r²SCAN run on V_N near the Si3N4/GaN interface on the polar faces of GaN, Si3N4/GaN interface #1 (Ga-polar, (0001)), 5.1 Å on the amorphous Si3N4 side, bonded to 3 Si (remark: one site in one model; one charge is only metastable; includes a wider rearrangement of the stack; the same calculation in HSE06 missed its lab check) finished: defect transition level (0/-1) above E_V of GaN = 2.39 eV